Formula, Case, Method, Remark, "EB(Ir 4f7/2) (EF = 0, calibrated to one experimental line) [eV]", Iridium 4f7/2 core-electron binding energy shift (ΔCEBE) from the same level in the substrate [eV], "Ir 4f7/2 CLS in the initial-state approximation, relative to the substrate peak [eV]", Final-state term of ΔEB(Ir 4f7/2) relative to the substrate peak [eV]
bare Ir(111) slab, "surface Ir atom (bonded to 9 Ir, and to Mo of the adsorbate; 0.2 Å above the adsorbate-free surface's top heavy atom; one of 2 alike) beside the adsorbed product of the step MoCl4* → MoCl3* + Cl* (earlier: MoCl5 dissociates at its bond to Cl), coverage 0.98 × 10¹⁴ cm⁻²", r2SCAN ΔSCF on r2SCAN+rVV10 geometries, "its lab check passed, but had no case like this; the product may have lower forms", 60.67, -0.14, -0.28, 0.14